## ordered LaGa$_{0.5}$Al$_{0.5}$Si$_2$ (space group Amm2)
r²SCAN results
remark: doubtful
energy of mixing ΔE$_{mix}$ (reference states: La$_2$GaAl$_5$ and La$_2$GaSi$_5$, both in space group Amm2): -3.353 meV per atom

## Al$_2$GaLa$_2$Si$_3$ (space group Pm)
HSE results
remark: doubtful
energy of mixing ΔE$_{mix}$ (reference states: La$_2$GaAl$_5$ and La$_2$GaSi$_5$, both in space group Amm2): -24.43 meV per atom